Calculations on the (001) surface of LiUN2 (I41/amd) (8.3 Å film) with PBEsol+SOC (remark: doubtful) yield an electron work function of 2.09 eV.
Calculations on ordered MgS0.5Se0.5(010) (No. 59) (5.3 Å film) with SCAN (remark: doubtful: it includes the strain energy of another functional's geometry) yield a specific surface energy of 0.39 J m⁻².
Calculations on a 2D slab of Ti2PS2 (No. 166) (3 layers) with LDA yield a calculated E_g of 0.00 eV.
Calculations on TiNb3S8 (No. 164) with rev-vdW-DF2 yield a calculated E_g of 0.00 eV.
Calculations on CdSn3Se4 (No. 123) with PBEsol yield a DOS within ~0.4 eV of E_F of 0.149 states/eV per atom.
Calculations on a thin (10-10)-oriented layer of MgIr2Sn2 (about 12 Å thick (on the ordered crystal's own axes)) with HSE06 yield a calculated E_g of 0.00 eV.
With LDA, we obtain for SrAl2(11-20) (No. 191) (6.9 Å film) an electron work function of 3.69 eV.
Calculations on the (11-20) surface of Na2ZrTeO6 (R-3) (11.1 Å film) with HSE06 yield an average nearest-neighbor distance of 1.977 angstrom and an extent of the slab's atomic coordinates along the surface normal of 10.63 angstrom.